Simulation summary

With PET-OMat-S (machine-learned potential), we obtain for orthorhombic ZrTi2Pd5 in Imm2 (remark: doubtful: the cell and its end members may not have kept one structure) a ΔH_mix relative to Ti3Pd5 (P4/mmm) and Zr3Pd5 (P4/mmm) of 12.41 meV/atom. Calculations on the (100) surface of RuNiCuAl2 in I4mm (8.9 Å film) with r2SCAN yield a workfunction of 4.07 eV. With HSE12, we obtain for a (001)-oriented surface of T-YNbO4 (film 13.6 angstroms in thickness) an electron affinity χ of 2.80 eV. With r2SCAN, we obtain for a (110)-oriented surface of cubic CoGaGe in F-43m (film 5.9 angstroms in thickness) (remark: doubtful) a density of states N(E) averaged over approximately E_F ± 0.2 eV of 0.787 states/eV per atom. Calculations on the (100) surface of NdSF in P4/nmm (5.8 Å film) with PBEsol yield an ionization potential of 4.85 eV. Calculations on Pd substituting for Ag (site 3 of 4) in Ag9ZnAl2 in P4/mmm (1 in 18) with PBEsol yield a density of states N(E) averaged over approximately E_F ± 0.4 eV of 0.311 states/eV per atom. With SevenNet-l3i5 (machine-learned potential), we obtain for orthorhombic BaSrIrO4 in Cmcm a bulk modulus B_0 of 120 GPa. With HSEsol, we obtain for tetragonal NiAl2O4 in I41/amd a largest on-site spin moment of 1.743 Bohr magnetons. Calculations on a (110)-oriented surface of tetragonal Y4AgAl3 in P4/mmm (film 5.0 angstroms in thickness) with r2SCAN yield a surface energy of 1.11 J/m². With rVV10, we obtain for Si substituting for In in Bi2Te3-type In2Te3 in R-3m (1 in 14) a density of states N(E) averaged over approximately E_F ± 0.4 eV of 0.401 states/eV per atom. Calculations on Ga substituting for Si in Sr3SiO5 in P4/ncc (1 in 4) with PBEsol yield a total spin magnetic moment of the cell of 1 Bohr magnetons and a largest on-site spin moment of 0.209 Bohr magnetons. With r2SCAN, we obtain for a sheet of ReOF2 in C2/m (1 layer) (remark: doubtful: it includes the strain energy of another functional's geometry) a formation energy from the elements of -1.98 eV/atom. Calculations on a neutral vacancy on the Au sublattice (V_{Au}) (site 2 of 3) in monoclinic HfAu5 in C2/m (supercell of 36 atoms) with r2SCAN yield an average outward breathing displacement of the defect's nearest neighbours of -0.070 Å and a largest displacement of a host atom of 0.143 Å. With optB86b-vdW, we obtain for a nanosheet of monoclinic SbAsTe3 in C2/m (1 monolayer) an ionization potential of 4.82 eV. Calculations on orthorhombic SrNi2Ge2 in Fmmm with r2SCAN yield a density of states N(E) averaged over approximately E_F ± 0.4 eV of 0.601 states/eV per atom. Calculations on the (10-10) surface of BaNi2Si in P63/mmc (13.9 Å film) with r²SCAN+rVV10 yield a workfunction of 2.99 eV. With PBEsol, we obtain for Bi substituting for Sb in Mn2AsSb in P-6m2 (25% Bi) a lattice parameter a of 3.738 Å, a c lattice constant of 5.657 Å, a mean distance between the dopant and its 6 nearest neighbours of 2.754 Å and a relative change in volume per atom of 1.765 %. Calculations on a (110)-oriented surface of tetragonal HgS in P42/mnm (film 12.7 angstroms in thickness) with r²SCAN+D3(BJ) yield an ionization potential of 5.90 eV. Measurements on HgS (phase not stated) find an ionisation energy of 5.9 eV (photoelectric threshold). Calculations on hexagonal LaNiCu2 in P63/mmc with PET-OMat-S (machine-learned potential) yield a formation energy from the elements of -0.17 eV/atom. With r2SCAN, we obtain for substitutional Ru on the Au site (Ru_{Au}) in tetragonal Nb3Au2 in I4/mmm (site fraction 1/10) a density of states N(E) averaged over approximately E_F ± 0.4 eV of 0.670 states/eV per atom. With PBEsol, we obtain for TaNb2Ru3GeSi2 in Amm2 a density of states N(E) averaged over approximately E_F ± 0.4 eV of 0.671 states/eV per atom and a highest phonon frequency at q = 0 for the cell used in the calculation of 407.6 cm^-1. With HSE06, we obtain for substitutional Mn on the Nb site (Mn_{Nb}) (6-fold site) in rhombohedral Nb2V2C3 in R3m (site fraction 1/8) an energy of substitution of 3.96 eV. With HISS, we obtain for the (110) surface of RbHgF2Br in P21/m (11.7 Å film) an electron affinity χ of 3.60 eV. Calculations on a neutral vacancy on the Fe sublattice (V_{Fe}) (10-fold site) in hexagonal Fe3GeTe2 in P63/mmc (pure-element reservoirs, 36-atom supercell) with PET-OMat-S (machine-learned potential) (remark: doubtful: it includes the strain energy of another functional's geometry) yield a formation enthalpy of 0.47 eV.